PBE run on InGa3Al2P6 in P1, neutral P interstitial, 24-atom cell finished: largest host-atom relaxation distance = 1.048 Å
WC run on LiSi2N3 in Cmc21, (110) surface, 13.8 Å film finished: electron affinity χ = 1.8 eV
PET-OMat-S (machine-learned potential) run on TiWNi₄ (100) surface in No. 12, 7.7 Å thin film finished: surface energy per unit area = 2.4 J m⁻²
PBEsol run on Sc₂GeHfO₇ (010) surface in No. 8, 13.2 Å thin film finished: E_vac − E_VBM = 6.8 eV
r2SCAN+D3(BJ) run on YCl in No. 166, isolated sheet, 2-layer finished: density of states within about 0.2 eV of the Fermi energy = 1.806 states/eV per atom
PBEsol run on MgZn5S3Te3 in Pm, Ga substituting for Zn (site 2 of 5), 1 in 10 finished: substitution energy = 1.2 eV
HSE06 run on Cu2WS2Se2 in Cmm2, sheet, 1 layer (remark: doubtful) finished: E_vac − E_VBM = 6.2 eV
SCAN run on ZrO₂ in No. 29 finished: computed largest energy gap near the Fermi level = 4.375 eV, computed ε(lowest unoccupied) − ε(highest occupied) = 4.375 eV [experiment: ZrO2 (phase not stated): band gap 5.8 eV (gate oxide)]